Simulation summary

Calculations on a (110)-oriented film of GaN (about 11 Å thick, with aluminum in place of the outermost gallium) with PBE0@PBE yield a theoretical energy gap of 3.65 eV. With PET-OMat-S (machine-learned potential), we obtain for the MoTi(010) surface (space group Cmmm) (16.4 Å slab) a surface energy σ of 1.95 J/m². With PBE, we obtain for the AlNO4(100) surface (space group I-4) (4.6 Å slab) a nearest-neighbor distance averaged over all atoms of 1.415 angstrom, a z_max − z_min of the slab's atomic positions of 6.595 angstrom and a minimum atomic pair distance r_min of 1.212 angstrom. Calculations on Sn3Pt3PdTi4Si (space group R3m) with PBE0 yield a theoretical energy gap of 1.80 eV.